Calculated properties

Within TASK, a nitrogen atom occupying an oxygen lattice site (site 4 of 4) in HfSn3O8 (P2, no. 3) (1 out of 16) is found to have a total spin magnetic moment of the cell of 0.998 μB and a highest spin magnetic moment among all atomic sites of 0.680 μB.

Within SevenNet-l3i5 (machine-learned potential), TlTaF6 (Fm-3m, no. 225) (remark: without LO-TO splitting) is found to have a maximum zone-center phonon frequency (no LO-TO splitting) of 674 cm⁻¹.

Within PET-MAD-S 1.6 (machine-learned potential), an arsenic atom occupying a nitrogen lattice site (site 3 of 5) in InGa5N5Sb (P3m1, no. 156) (1 out of 15) is found to have a substitution energy of 1.05 eV.

TaMo3Se8 (P-6m2, no. 187) was studied in rev-vdW-DF2, where its mean density of states in a window of roughly ±0.4 eV centred on EF equals 0.229 states/eV per atom.

Within LDA, Te substituting for S (next to 3 Cd and 1 Zn) in Cd7ZnS2Se6 (Pm) (1 in 4) is found to have a calculated largest energy gap near the Fermi level of 0.279 eV and a calculated E_gap (HOMO-LUMO) of 0.279 eV.

The (100) surface of SrCuSeF (P4/nmm) (6.0 Å film) was studied in PBEsol, where its ionization potential equals 3.21 eV.

Neutral antisite gallium on the indium sublattice (site 2 of 3) in In3Ga2As4Sb (Cm, no. 8) (30-atom host supercell) was studied in GW (G₀W₀@r²SCAN), where its calculated largest energy gap near the Fermi level equals 0.371 eV and its calculated E_gap (HOMO-LUMO) equals 0.371 eV.

A lutetium atom occupying a calcium lattice site in a sheet of CaFAt (1 out of 8) was studied in PBEsol (remark: doubtful: the moment doesn't fit the electron count, so bands are partly filled on this k-mesh), where its total spin magnetic moment of the cell equals 0.778 μB and its highest spin magnetic moment among all atomic sites equals 0.159 μB.

Within HSE06, a (0 0 1)-oriented surface of Mg2LaY2 (Cmcm, no. 63) (t_film = 8.2 Å) is found to have a workfunction of 3.35 eV.

Within PBEsol, Hf3Au5 (P4/mmm, no. 123) is found to have a bulk modulus K of 172 GPa.

A (0 1 0)-oriented surface of Ba3IrO6 (C2/m, no. 12) (t_film = 6.0 Å) was studied in HISS (remark: not the ground state; doubtful: it includes the strain energy of another functional's geometry), where its specific surface energy equals 0.65 J/m².

A (0 0 1)-oriented surface of RuInO4 (P2/c, no. 13) (t_film = 7.8 Å) was studied in PBEsol (remark: not the ground state), where its net magnetic moment μ equals 0.06 μB per atom.

The (11-20) surface of SrMnTeO6 (P312) (7.6 Å film) was studied in r²SCAN, where its highest spin magnetic moment among all atomic sites equals 2.616 μB.

Within HSE06, the (11-20) surface of Al2BP2As (P3m1) (7.4 Å film) (remark: doubtful: it includes the strain energy of another functional's geometry) is found to have a specific surface energy of 0.85 J/m².

CsAlSe2 (C2/c, no. 15) was studied in PBEsol+D3, where its calculated Eg^dir equals 2.746 eV.

Within MACE-MPA-0 (machine-learned potential), a (11-20)-oriented surface of Si4CGe3 (P3m1, no. 156) (t_film = 5.5 Å) is found to have a specific surface energy of 0.65 J/m².

A (1 0 0)-oriented surface of Fe8Co (I4/mmm, no. 139) (t_film = 8.4 Å) was studied in PBEsol, where its workfunction equals 4.08 eV.

Within HSE06, neutral carbon in an interstitial position in Zr2AuAg (P4mm, no. 99) (relative to the pure elements, supercell of 32 atoms) (remark: doubtful: it includes the strain energy of another functional's geometry) is found to have an E_f of 0.64 eV.

Within LDA, an aluminum atom occupying a tin lattice site in SnGe4SSe4 (R3m, no. 160) (1 out of 4) (remark: doubtful: it includes the strain energy of another functional's geometry) is found to have a substitution energy of 0.31 eV.

Ru4Cu3O12 (Im-3, no. 204) was studied in HSE06, where its mean density of states in a window of roughly ±0.4 eV centred on EF equals 0.248 states/eV per atom.

A bismuth atom occupying a tellurium lattice site (next to 2 Cu and 2 Zr) in Cu2ZrTe3 (C2/m, no. 12) (1 out of 12) was studied in r²SCAN+SOC (remark: doubtful: it includes the strain energy of another functional's geometry), where its substitution energy equals 1.69 eV.

Within BEEF-vdW, Ta2WMn (Pmma, no. 51) (remark: doubtful: it includes the strain energy of another functional's geometry) is found to have a ΔHf of -0.14 eV/atom.

In7P6Sb (Cm) was studied in r²SCAN, where its lattice constant a equals 7.338 Å, its b equals 4.237 Å and its unit cell dimension c equals 24.45 Å.

Within EV93, MgZn4CdHg4Se4Te6 (P1, no. 1) is found to have a mh* (harmonic average over directions) of 0.248 m0.

Within r²SCAN+SOC, a zinc atom occupying a silicon lattice site (site 2 of 3) in La2TiIr3Si4 (C222, no. 21) (1 out of 12) (remark: doubtful: it includes the strain energy of another functional's geometry) is found to have a substitution energy of 1.19 eV.

TlO3Cl (R3m) was studied in AFQMC, where its energy of cohesion equals 2.644 eV/atom.

Within HSE06, neutral antisite mercury on the cadmium sublattice in CdHgSSe (Pmn21, no. 31) (32-atom host supercell) is found to have an avg. 1NN radial relaxation around the defect (+ outward, − inward) of 0.012 Å and a largest displacement of a host atom of 0.015 Å.

A tin atom occupying a bismuth lattice site in Ba2Bi (I4/mmm, no. 139) (1 out of 10) was studied in rev-vdW-DF2 (remark: doubtful: it includes the strain energy of another functional's geometry), where its substitution energy equals 0.64 eV.

Within r²SCAN, a magnesium atom occupying a cadmium lattice site in rock salt CdSe (1 out of 27) is found to have a lattice constant a of 5.680 Å, a ⟨dNN⟩ (dopant site, 6-fold coordination) of 2.794 Å and a relative change in mean atomic volume of -0.327 %.

Within TPSS, a two-dimensional crystal of BiSeBr (P3m1, no. 156) (2 layers thick) is found to have a mh* (harmonic average over directions) of 1.161 m0.

Within PBEsol, neutral antisite tungsten on the molybdenum sublattice in Ta3W2Mo3 (R-3m, no. 166) (relative to the pure elements, supercell of 32 atoms) is found to have an E_f of 0.14 eV.

A (10-10)-oriented surface of Al3PAs2 (P63mc, no. 186) (t_film = 3.4 Å) was studied in r²SCAN+D3(BJ), where its calculated energy band gap equals 2.90 eV.